Simulation summary

Crystal; Case; Method; Remark; Result
gaseous WCl5(PMe3); name: pentachloro(trimethylphosphine)tungsten; ωB97M-V//ωB97X-D3(BJ); -; "E(cation//cation) − E(cation//neutral) -0.22 eV; anion energy change on optimisation from the neutral molecule's geometry -0.35 eV"
gaseous B(O)H; name: hydridooxoboron; ωB97M-V//ωB97X-D3(BJ); -; E(cation//cation) − E(cation//neutral) -0.35 eV
gaseous SiCl(NCO); name: chloro(isocyanato)silicon; ωB97M-V//ωB97X-D3(BJ); -; "E(cation//cation) − E(cation//neutral) -0.50 eV; anion energy change on optimisation from the neutral molecule's geometry -0.28 eV"
gaseous TiCl(NH2)2; name: diamidochlorotitanium; ωB97M-V//ωB97X-D3(BJ); -; E(cation//cation) − E(cation//neutral) -0.27 eV
gaseous CH2Br; name: bromomethyl radical; ωB97M-V//ωB97X-D3(BJ); -; "E(cation//cation) − E(cation//neutral) -0.17 eV; anion energy change on optimisation from the neutral molecule's geometry -0.68 eV"
gaseous ZnEt2(NH3); name: amminediethylzinc; ωB97M-V//ωB97X-D3(BJ); -; E(cation//cation) − E(cation//neutral) -0.80 eV
gaseous LuI3; name: lutetium triiodide; ωB97M-V//ωB97X-D3(BJ); -; "E(cation//cation) − E(cation//neutral) -0.56 eV; anion energy change on optimisation from the neutral molecule's geometry -0.17 eV"
gaseous ZrCl2Br; name: bromodichlorozirconium; ωB97M-V//ωB97X-D3(BJ); -; E(cation//cation) − E(cation//neutral) -0.21 eV
gaseous TeHMe; name: hydrido(methyl)tellurium; ωB97M-V//ωB97X-D3(BJ); -; E(cation//cation) − E(cation//neutral) -0.01 eV
gaseous PtCl2(CO)2; name: dicarbonyldichloroplatinum; ωB97M-V//ωB97X-D3(BJ); -; "E(cation//cation) − E(cation//neutral) -0.52 eV; anion energy change on optimisation from the neutral molecule's geometry -0.69 eV"
gaseous HfCl3(OPh); name: trichloro(phenoxo)hafnium; ωB97M-V//ωB97X-D3(BJ); -; "E(cation//cation) − E(cation//neutral) -0.42 eV; anion energy change on optimisation from the neutral molecule's geometry -0.87 eV"
gaseous Ge(O)H; name: hydridooxogermanium; ωB97M-V//ωB97X-D3(BJ); spin-contaminated; E(cation, rearranged minimum) − E(cation, neutral geometry) -4.55 eV
gaseous Hf(NEt2)2; name: bis(diethylamido)hafnium; ωB97M-V//ωB97X-D3(BJ); -; E(cation, rearranged minimum) − E(cation, neutral geometry) -0.77 eV
gaseous AsH2(NEt2); name: (diethylamino)arsine; ωB97M-V//ωB97X-D3(BJ); the ion is at best metastable; E(cation//cation) − E(cation//neutral) -0.67 eV
gaseous ZnMe(NHMe); name: methyl(methylamido)zinc; ωB97M-V//ωB97X-D3(BJ); -; E(cation//cation) − E(cation//neutral) -0.19 eV
gaseous AlMe(SiMe3); name: methyl(trimethylsilyl)aluminium; ωB97M-V//ωB97X-D3(BJ); -; "E(cation//cation) − E(cation//neutral) -0.84 eV; anion energy change on optimisation from the neutral molecule's geometry -0.42 eV"
gaseous WO2Br; name: bromodioxotungsten; ωB97M-V//ωB97X-D3(BJ); -; "E(cation//cation) − E(cation//neutral) -0.51 eV; anion energy change on optimisation from the neutral molecule's geometry -0.17 eV"
gaseous SbH2Br; name: bromodihydridoantimony; ωB97M-V//ωB97X-D3(BJ); -; "E(cation, rearranged minimum) − E(cation, neutral geometry) -0.62 eV; anion energy change on optimisation from the neutral molecule's geometry -0.88 eV"
gaseous TiF2(NMe2)2; name: bis(dimethylamido)difluorotitanium; ωB97M-V//ωB97X-D3(BJ); -; E(cation//cation) − E(cation//neutral) -0.72 eV
gaseous HfCpCl3; name: trichloro(cyclopentadienyl)hafnium; ωB97M-V//ωB97X-D3(BJ); -; "E(cation//cation) − E(cation//neutral) -0.43 eV; anion energy change on optimisation from the neutral molecule's geometry -0.40 eV"
gaseous HNMe2; name: dimethylamine; ωB97M-V//ωB97X-D3(BJ); -; E(cation//cation) − E(cation//neutral) -0.68 eV
gaseous Si(SiCl3)Cl2; name: dichloro(trichlorosilyl)silicon; ωB97M-V//ωB97X-D3(BJ); -; "E(cation//cation) − E(cation//neutral) -1.02 eV; anion energy change on optimisation from the neutral molecule's geometry -0.96 eV"
gaseous PH2(OEt); name: ethoxyphosphine; ωB97M-V//ωB97X-D3(BJ); -; E(cation//cation) − E(cation//neutral) -1.12 eV
gaseous SeHF; name: fluorohydridoselenium; ωB97M-V//ωB97X-D3(BJ); -; "E(cation//cation) − E(cation//neutral) -0.10 eV; anion energy change on optimisation from the neutral molecule's geometry -1.01 eV"
gaseous ReCl5; name: rhenium pentachloride; ωB97M-V//ωB97X-D3(BJ); -; "E(cation//cation) − E(cation//neutral) -0.18 eV; anion energy change on optimisation from the neutral molecule's geometry -0.78 eV"
gaseous Hdmamp; name: 1-dimethylamino-2-methyl-2-propanol; ωB97M-V//ωB97X-D3(BJ); -; E(cation//cation) − E(cation//neutral) -1.04 eV
gaseous Co(CO)2(NO)(OH2); name: aquadicarbonyl(nitrosyl)cobalt; ωB97M-V//ωB97X-D3(BJ); spin-contaminated; E(cation//cation) − E(cation//neutral) -1.15 eV
gaseous Al(SiMe3)Cl; name: chloro(trimethylsilyl)aluminium; ωB97M-V//ωB97X-D3(BJ); -; "E(cation, rearranged minimum) − E(cation, neutral geometry) -1.19 eV; anion energy change on optimisation from the neutral molecule's geometry -0.46 eV"
gaseous ZrCl2(OMe); name: dichloro(methoxo)zirconium; ωB97M-V//ωB97X-D3(BJ); -; "E(cation//cation) − E(cation//neutral) -0.24 eV; anion energy change on optimisation from the neutral molecule's geometry -0.07 eV"
gaseous IrF(CO); name: carbonylfluoroiridium; ωB97M-V//ωB97X-D3(BJ); -; "E(cation//cation) − E(cation//neutral) -0.68 eV; anion energy change on optimisation from the neutral molecule's geometry -0.14 eV"
gaseous Fe(C4H6)(CO); name: (butadiene)(carbonyl)iron; ωB97M-V//ωB97X-D3(BJ); spin-contaminated; "E(cation//cation) − E(cation//neutral) -0.59 eV; anion energy change on optimisation from the neutral molecule's geometry -0.40 eV"
gaseous InH(OMe); name: hydrido(methoxo)indium; ωB97M-V//ωB97X-D3(BJ); -; "E(cation//cation) − E(cation//neutral) -1.06 eV; anion energy change on optimisation from the neutral molecule's geometry -0.44 eV"